Computed values

harmonic transition-state theory on optB88-vdW//rev-vdW-DF2 predicts that the surface reaction H2O_ads → OH_ads + H_ads on Mo(110) with 8.0 × 10¹⁴ cm⁻² of preadsorbed O (1.12 nm² surface supercell) (remark: the same calculation in rev-vdW-DF2 missed its lab check on clean surfaces' barriers; the barrier may be too high, as the path starts above the reactants' lowest state) has a log10 kf(200 °C) in s⁻¹ of 6.0, a log10 kf(300 °C) in s⁻¹ of 7.2, a log10 kf(400 °C) in s⁻¹ of 8.1 and a log10 of the reverse rate constant in s⁻¹ at 300 °C, per site at unit coverages of -0.7.
harmonic transition-state theory on r2SCAN+rVV10//rev-vdW-DF2 predicts that the reaction RuO(OH)* → RuO2* + H* on Ru(10-11) (remark: the same calculation in rev-vdW-DF2 missed its lab check on barriers) has a log10 kf(200 °C) in s⁻¹ of 4.5, a log10 kf(300 °C) in s⁻¹ of 6.0, a log10 kf(400 °C) in s⁻¹ of 7.1 and a log10 of the reverse rate constant in s⁻¹ at 300 °C, per site at unit coverages of 1.6.
harmonic transition-state theory on rev-vdW-DF2 gives the reaction Hf(N(CH3)2)2(NH)* → Hf(N(CH3)2)2N* + H* on Hf/N-terminated HfN(100) (remark: this method missed its lab check on barriers; the program warned about an electronic state) a log10 kf(200 °C) in s⁻¹ of -0.3, a log10 kf(300 °C) in s⁻¹ of 2.0, a log10 kf(400 °C) in s⁻¹ of 3.6 and a log10 of the reverse rate constant in s⁻¹ at 300 °C, per site at unit coverages of 0.8.
harmonic transition-state theory on RPBE//rev-vdW-DF2 predicts that the reaction CH3NC(CH3)NCH2O* → CH3NC(CH3)NCHO* + H* on Cu(111) has a log10 kf(200 °C) in s⁻¹ of 6.1, a log10 kf(300 °C) in s⁻¹ of 7.3, a log10 kf(400 °C) in s⁻¹ of 8.2 and a log10 of the reverse rate constant in s⁻¹ at 300 °C, per site at unit coverages of 1.8.
harmonic transition-state theory on RPBE//rev-vdW-DF2 gives cyclo[C(CH2CH3)(O)CHCHCHCH]_ad + O_ad → cyclo[C(CH2CH3)(O)CHCCHCH]_ad + OH_ad on the (211) surface of Ir a log10 of the site-normalized forward rate constant in s⁻¹ at unit coverages, 200 °C of -10.5, a log10 of the site-normalized forward rate constant in s⁻¹ at unit coverages, 300 °C of -6.5, a log10 of the site-normalized forward rate constant in s⁻¹ at unit coverages, 400 °C of -3.6 and a log10 of the reverse rate constant in s⁻¹ at 300 °C, per site at unit coverages of -0.2.
harmonic transition-state theory on rev-vdW-DF2 predicts that the reaction CH3CHCHC* → CH2CHCHC* + H* on Si-terminated C49-TiSi2(021) (axes a < c < b) (remark: this method missed its lab check on barriers) has a log10 kf(200 °C) in s⁻¹ of -0.8, a log10 kf(300 °C) in s⁻¹ of 1.7, a log10 kf(400 °C) in s⁻¹ of 3.4 and a log10 of the reverse rate constant in s⁻¹ at 300 °C, per site at unit coverages of 1.8.
harmonic transition-state theory on r2SCAN+rVV10//rev-vdW-DF2 predicts that *Ta(CH3)2Cl → *Ta(CH3)2 + *Cl on Al3Ta(110) (Al-terminated) (remark: the same calculation in rev-vdW-DF2 missed its lab check on barriers) has a log10 kf(200 °C) in s⁻¹ of 7.3, a log10 kf(300 °C) in s⁻¹ of 8.3, a log10 kf(400 °C) in s⁻¹ of 9.0 and a log10 of the reverse rate constant in s⁻¹ at 300 °C, per site at unit coverages of 10.0.
harmonic transition-state theory on RPBE//rev-vdW-DF2 predicts that the RhO(CH2CHCHCH2)* fragmentation step giving RhO* + CH2CHCHCH2* on an Rh(111) slab (remark: close to its periodic image, so may depend on the cell's size) has a log10 kf(200 °C) in s⁻¹ of 4.8, a log10 kf(300 °C) in s⁻¹ of 6.1, a log10 kf(400 °C) in s⁻¹ of 7.0 and a log10 of the reverse rate constant in s⁻¹ at 300 °C, per site at unit coverages of 9.1.